Calculated properties

Formula  Space group  Case  Method  Remark  Surface energy per unit area [J m-2]
In₅TaTi₆  #65  (010)-oriented surface, 13.1 Å film  PET-OMAD-S (machine-learned potential)  -  1.24
ScO  R-3m  (11-20) surface, 4.9 Å film  WC  doubtful: it includes the strain energy of another functional's geometry  1.41
MoSiTa  #189  (101̄0)-oriented surface, 6.0 Å film  r2SCAN meta-GGA  -  2.90
Au4Al  I4/m  (001) surface, 9.5 Å film  DFT (PBEsol)  -  1.36
L12 FePd₃  -  (311)-oriented surface, 6.9 Å film  HSE06 hybrid DFT  doubtful: it includes the strain energy of another functional's geometry  1.64
Pd₂ScY  #225  (110)-oriented surface, 4.8 Å film  HSE06 hybrid DFT  doubtful: it includes the strain energy of another functional's geometry  1.00
ordered Mg₀.₅Cd₀.₂₅Hg₀.₂₅Se  #8  (010)-oriented surface, 4.3 Å film  PET-OMat-S (machine-learned potential)  -  0.26
Al₃Co₂Fe  #123  (110)-oriented surface, 4.0 Å film  GAM  doubtful: it includes the strain energy of another functional's geometry  2.58
BaGeZn  #194  (112̄0)-oriented surface, 4.4 Å film  r2SCAN meta-GGA  -  0.70
AlB2-type MgB2  P6/mmm  (10-11) surface, 6.3 Å film  DFT-LDA  doubtful: it includes the strain energy of another functional's geometry  2.34
BiCsMg  #129  (100)-oriented surface, 12.5 Å film  WC  doubtful: it includes the strain energy of another functional's geometry  0.37
As₂BaNiV  #119  (100)-oriented surface, 4.0 Å film  DFT (PBEsol)  -  1.09
monoclinic Lu2O3  C2/m  (100) surface, 11.2 Å film  HSE06 hybrid DFT  -  1.26
Sc2HfNiCu2Al3  Amm2  (010) surface, 17.9 Å film  r²SCAN+rVV10  -  2.07
BaFeMoP₂  #119  (100)-oriented surface, 5.8 Å film  DFT (PBEsol)  -  1.58
CN₅Nb₂Ti₄  #12  (100)-oriented surface, 4.5 Å film  r2SCAN meta-GGA  -  2.80